sapphire (Al2O3), Hf-on-Al substitution adjacent to a vacancy on the O sublattice, charge -2, spin 1/2, about C1 symmetry, nucleus: Al with 3 O at 1.92 to 2.08 Å, 2.63 Å from the atom with the most spin | r2SCAN on HSE06 geometries (remark: the isotropic part lacks core polarization) | isotropic hyperfine parameter a for ²⁷Al: 274 MHz | axial part b of the aluminum-27 hyperfine interaction (A∥ = A_iso + 2b): 17.6 MHz